BaAgC2 (P4/mmm) / LAK (remark: doubtful: it includes the strain energy of another functional's geometry) / formation energy 1.64 eV per atom
Ti6PdAu (Pm-3) / DFT-LDA / volume 15.3 Å³ per atom
CuCo3Pt2 (P2/m) / TASK / magnetic moment 1.17 μB per atom
Sc2GaAlN4 (P4/mmm), 4.5 GPa / hybrid DFT (HSE06) / lattice constant a 3.049 Å / lattice constant c 8.652 Å / density 5.010 g/cm³ / mean distance to the nearest neighbour 2.125 Å / shortest distance from Sc to its first shell of neighbours 2.136 Å / longest distance from Sc to its first shell of neighbours 2.191 Å